First-principles data

formula  space group  method  remark  enthalpy of mixing ΔH_mix from the F-43m end members AlAs and AlP [meV atom⁻¹]
ordered AlAs0.5P0.5  P-4m2  RPBE  doubtful: it includes the strain energy of another functional's geometry  8.170